First-principles data

Within DFT-PBEsol, neutral V$_{\mathrm{Ir}}$ in CrIr$_3$ [#194] (Ir-rich limit, 24-atom supercell) is found to have an E$_f$ of 2.73 eV. Within DFT-PBEsol, neutral V$_{\mathrm{Ni}}$ in AuNi$_2$Zn [#123] (pure-element reservoirs, 32-atom supercell) is found to have an E$_f$ of 0.83 eV. A neutral Fe-on-Mn antisite in MnFe4Co3 [R-3m] (32-atom cell, from the pure elements) was studied in DFT-PBEsol, where its E$_f$ equals -0.23 eV. Neutral Si$_{\mathrm{Ti}}$ in SiTiZr [#157] (pure-element reservoirs, 27-atom supercell) was studied in DFT-PBEsol, where its E$_f$ equals 0.50 eV. A neutral Ga vacancy in Rh2AgGa2 [P4/mbm] (30-atom cell, from the pure elements) was studied in DFT-PBEsol, where its E$_f$ equals 2.77 eV. A neutral Cr-on-La antisite in LaCrF6 [Fm-3m] (32-atom cell, from the pure elements) was studied in r2SCAN+rVV10, where its E$_f$ equals 8.06 eV. Within DFT (LDA), a neutral O interstitial in YSc7 [Fm-3m] (32-atom cell, Y-rich) (remark: doubtful: it includes the strain energy of another functional's geometry) is found to have an E$_f$ of -6.70 eV. Within DFT-r2SCAN, a neutral Zn vacancy (site 4 of 6) in Zn8SSe7 [P1] (32-atom cell, from the pure elements) is found to have an E$_f$ of 3.71 eV. Within MACE-MPA-0 (machine-learned potential), neutral V$_{\mathrm{Ni}}$ in Co$_2$Cu$_5$Ni [#25] (pure-element reservoirs, 32-atom supercell) is found to have an E$_f$ of 1.04 eV. Within DFT-r2SCAN, a neutral I-on-Cu antisite in a sheet of CuI (36-atom cell, I-rich) (remark: doubtful: a label or description may not fit the structure that was computed) is found to have an E$_f$ of -0.17 eV. Neutral V$_{\mathrm{Ta}}$ (site 1 of 3) in HfTa$_5$W$_6$ [#12] (pure-element reservoirs, 24-atom supercell) was studied in mBEEF (remark: doubtful: it includes the strain energy of another functional's geometry), where its E$_f$ equals 5.44 eV. Neutral V$_{\mathrm{Mo}}$ in MoS$_3$SeTi [#160] (pure-element reservoirs, 24-atom supercell) was studied in r2SCAN+D3(BJ) (remark: doubtful: it includes the strain energy of another functional's geometry), where its E$_f$ equals 5.78 eV. Within PET-OMat-S+D3(BJ) (machine-learned potential), neutral V$_{\mathrm{Se}}$ (site 1 of 5) in AlGa$_7$S$_3$Se$_5$ [#156] (pure-element reservoirs, 48-atom supercell) is found to have an E$_f$ of 3.18 eV. Neutral Pt$_{\mathrm{Al}}$ (8-fold site) in Al$_2$Ni$_2$PtRu [#99] (pure-element reservoirs, 24-atom supercell) was studied in DFT-PBEsol, where its E$_f$ equals 0.87 eV. Within DFT-r2SCAN, neutral P$_{\mathrm{Ga}}$ (site 2 of 5) in AsGa$_5$In$_3$P$_7$ [#8] (pure-element reservoirs, 32-atom supercell) (remark: doubtful) is found to have an E$_f$ of 2.54 eV. Within SG4, neutral V$_{\mathrm{Zn}}$ in Ag$_{10}$BaZn$_2$ [#2] (pure-element reservoirs, 26-atom supercell) (remark: doubtful: it includes the strain energy of another functional's geometry) is found to have an E$_f$ of 1.25 eV.